First-principles data

formula; system; theory; remark; vertical charge transition level above the VBM of amorphous In3GaZn2O8 (charge 0 → +1) [eV]; Franck-Condon relaxation energy in charge state +1 after the vertical transition from 0 [eV]; configuration-coordinate difference ΔQ between the +1 and 0 charge states [amu^½ Å]
N interstitial near the amorphous HfO2/amorphous In3GaZn2O8 interface; 0.6 Å into the amorphous In3GaZn2O8 from interface 2, bonded to 2 O at charge +3, bonded to 2 Hf + 1 In + 1 O at charge -1; hybrid DFT (HSE06); "one site in one model; the glass itself may hold the carrier; includes a wider rearrangement of the stack; not converged with the cell's size; this method missed its lab check; includes rebonding"; 0.47; 1.59; 28.9